Simulation summary

ditin pyrophosphate (P-1)
functional: r2SCAN+rVV10
electron effective mass m_n* (density of states): 1.0 m₀
conduction band effective density of states N_c at 300 K: 2.5e+19 cm⁻³
energy offset of the second conduction band from the first: 0.98 eV
hole effective mass m_h*: 1.3 m₀
hole DOS mass m_dh: 1.6 m₀
VB effective density of states at 300 K: 5.2e+19 cm⁻³